First-principles data

- wurtzite aluminium nitride, platinum interstitial (Pt_i), neutral: r2SCAN meta-GGA on-site force constant of Pt (softest direction) 5.0 eV/Å², on-site force constant of Pt (intermediate direction) 17.7 eV/Å², on-site force constant of Pt (stiffest direction) 46.1 eV/Å²